Computed values

formula; space group; case; functional; remark; result
a-InGaZnO4 cooled at a rate of 3 × 10¹² K/s; -; "O atom (bonded to 1 In, 1 Ga and 1 Zn; 3.34 Å from the defect) at interstitial H (charge +1; as a hydroxyl; nearest metals Ga at 2.4 Å, Zn at 2.5 Å, In at 2.9 Å, Zn at 3.0 Å and Ga at 3.3 Å)"; DFT-r2SCAN; "not checked against measurements; a learned potential made the glass; without the cell's charged background, about 0.2 eV higher per unit of positive charge; with the core hole its sign may differ"; "initial-state O 1s core-level shift (CLS) from the mean O binding energy in the defect-free film -0.63 eV; initial-state O 1s core-level binding energy shift relative to the same atom in the defect-free structure -0.15 eV"
rhombohedral LaAlO3; -; Ca replacing La complexed with Si replacing Al, charge state 0; DFT-r2SCAN; -; "q_Bader(O) for one atom 1.5 Å from the defect center -1.58 e; q_Bader(O) for one atom 1.6 Å from the defect center -1.57 e; q_Bader(O) for one atom 1.8 Å from the defect center -1.57 e; q_Bader(O) averaged over 2 atoms 3.0 Å from the defect center -1.57 e; q_Bader(O) averaged over 3 atoms 3.1 Å from the defect center -1.57 e; q_Bader(O) averaged over 3 atoms 3.2 Å from the defect center -1.57 e"
out-diffusion of B toward the ferromagnetic Ni(111) surface; -; θ_B = 2.1 nm⁻², IS: lowest subsurface minimum at depth ≤ 2.15 Å, FS: lowest on-surface minimum; r²SCAN+rVV10 + harmonic transition-state theory on rescaled rev-vdW-DF2 geometries and vibrations; not checked against measurements; "lg(k/s⁻¹) at 200 °C -2.1; lg(k/s⁻¹) at 300 °C 0.6; lg(k/s⁻¹) at 400 °C 2.5"
amorphous HfO2 with 6.7 OH per nm²; -; "Hf atom (in C12H33HfN4; bonded to 4 N, and to 2 O of the surface) of reacted Hf(NEtMe)4 (turned into C12H33HfN4 (with H from the slab, on O)), coverage 0.42 per nm²"; PBEsol ΔSCF on r²SCAN+rVV10 geometries; "its lab check passed, but had no case like this; one small patch, and a learned potential made the glass; its calibration, in a metal, may not carry over; other products may be lower; less sure for a transition metal in a compound"; Hf 4f7/2 binding energy (referenced to the vacuum level of the adsorbate-free surface, calibrated to one measured line) 19.37 eV
bulk MgF2; P42/mnm; etch reaction MgF2(s) + Htfac(g) → MgF(tfac)(g) + HF(g) (tfac = trifluoroacetylacetonate); RPBE//r²SCAN+rVV10; only r2SCAN+rVV10 has a lab check's verdict; overall reaction energy per atom removed 2.37 eV
aqueous Si(OH)F2-OSiH3 + OH⁻ reaction (Si–O cleavage, SiO2 cluster model); -; 2 additional explicit H₂O, etchant at 1 mol L⁻¹, associative reaction path; ωB97M-V/SMD//B3LYP-D4; this method missed its lab check; "electronic energy of the reactant complex relative to the isolated reactants -109.9 kJ mol⁻¹; ΔE_elec of TS1 (Si–O formation, 2 H transfers) vs. separated reactants -56.4 kJ mol⁻¹; adduct-intermediate electronic energy measured from the reactants at infinite separation -144.3 kJ mol⁻¹; ΔE_elec of the Si–O bond-breaking transition state TS2 vs. separated reactants -80.6 kJ mol⁻¹; E_el(product complex) − E_el(separated reactants) -136.3 kJ mol⁻¹"
gaseous VO2F; -; name: fluorodioxovanadium; binary-encounter-Bethe (BEB) theory on G0W0 levels//ωB97X-D3(BJ); not checked against measurements; "electron-impact ionization rate constant (Maxwellian EEDF, T_e = 2 eV) 5.5e-17 m³/s; electron-impact ionization rate constant (Maxwellian EEDF, T_e = 3 eV) 6.8e-16 m³/s; electron-impact ionization rate constant (Maxwellian EEDF, T_e = 5 eV) 6e-15 m³/s; electron-impact ionization rate constant (Maxwellian EEDF, T_e = 10 eV) 3.9e-14 m³/s"
a shorted capacitor of polar (Pca21) HfO2 (001) between Rh(110) electrodes; -; 8 cation planes thick, fcc Rh strained to fit the film, abrupt single-domain model, polarization counted from cubic fluorite, polarized from bottom to top, with one O moved from the film's outermost layer into the electrode at the bottom interface, one per 79 Å², neutral cell; r²SCAN+rVV10; not checked against measurements; "Bader electron transfer from the defect to the bottom electrode atoms -0.11; excess Bader electron count due to the defect, summed over the top electrode's own atoms 0.05; moved-O Bader charge -0.83 e; depth of the moved O beyond the electrode's interfacial metal plane 0.74 angstrom"
a-InZnO (In:Zn = 1:1); -; "O atom (bonded to 4 In; 3.75 Å from the defect) at an O vacancy (charge 0; the missing O was bonded to 2 In and 2 Zn; nearest metals Zn at 1.7 Å, In at 1.8 Å, In at 2.1 Å, Zn at 2.3 Å and Zn at 3.0 Å)"; HSE06 on r²SCAN geometries; "such values missed their lab check; a learned potential made the glass"; ¹⁷O quadrupolar coupling constant C_Q 2.08 MHz
fluorinated monoclinic HfO2(-111), with 18.3 F per nm²; -; "reaction Hf(hfac)4* → Hf vacancy + Hf(hfac)4(g) at a top Hf atom (originally bonded to 6 F; already out on the surface, 6.3 Å from its lattice site), in a rebuilt form of the surface, 1.31 nm² cell"; r²SCAN+rVV10; "not checked against measurements; crowded by its periodic images; the surface has many rebuilt forms, and lower ones may exist; the surface is metastable, as it has a lower form"; etch product desorption energy 2.83 eV
stibnite Sb2S3; -; Ru replacing Sb, Wyckoff position 4c, coordinated by 5 S at an average distance of 2.70 Å; DD-RSH-CAM; this charge state isn't settled; "closest ruthenium–sulfur distance, charge state -1 2.26 angstrom; displacement of Ru from the lattice site in charge state -1 0.30 angstrom; closest ruthenium–sulfur distance, charge state -3 2.33 angstrom; displacement of Ru from the lattice site in charge state -3 0.36 angstrom"
gas-phase dissociation W(CO)5(py)⁻ → W(CO)5⁻ + pyridine; -; py: pyridine; ωB97M-V//ωB97X-D3(BJ); not checked against measurements; dissociation energy D_0 0.34 eV
corundum (Al2O3); -; C replacing O complexed with Mg replacing Al, charge -1, spin 1, about C1 symmetry, nucleus: Mg with 5 O at 1.93 to 2.17 Å and 1 C at 2.20 Å, part of the defect, 2.2 Å from the atom with the most spin; DD-PBE0 on HSE06 geometries; the isotropic part lacks core polarization; "A_iso(²⁵Mg) -6.49 MHz; axial component b of the ²⁵Mg hyperfine tensor (A_∥ = A_iso + 2b) -1.32 MHz"
protonolysis reaction W(OH)2F4(g) + H2O(g) → W(OH)3F3(g) + HF(g); -; -; ωB97X-D3(BJ); -; "activation entropy at 298 K and 1 bar relative to the separated reactants on the singlet surface -183.2 J/(mol K); zero-point energy correction to the activation enthalpy from separated reactants (singlet pathway) 10.9 kJ mol⁻¹"
the aqueous equilibrium [B(C6H5O2)(OH)2] ⇌ [B(C6H4O2)(OH)2]⁻ + H⁺; -; ligand, in any protonation state: catecholate; PBE0-D3(BJ)/SMD//B3LYP-D4 with 12 explicit outer waters; "the same calculation in ωB97M-V/SMD missed its lab check; the method's mean absolute error on like measurements is 2.2 log units"; dissociation constant (pKa, 25 °C) 0.0
monoclinic ZrO2(010) between TiN(001) electrodes with 5.5 more O per nm²; -; "N atom (bonded to 1 B at 1.44 Å and 5 Ti at 2.12 to 2.43 Å; bonded to the added B; in the electrode's outer plane) at interstitial B (1.2 Å outside the electrode's outer plane) in a stack"; PBEsol ΔSCF on r²SCAN geometries; "atoms' shifts narrowly missed their lab check; one small model of the interface; includes a wider rearrangement of the stack"; "N 1s core-level shift (CLS) referenced to the same atom in the defect-free cell 0.76 eV; N 1s core-level shift in the initial-state approximation, with respect to the same atom in the absence of the defect 0.26 eV; final-state contribution to the N 1s core-level shift relative to the same atom without the defect 0.50 eV"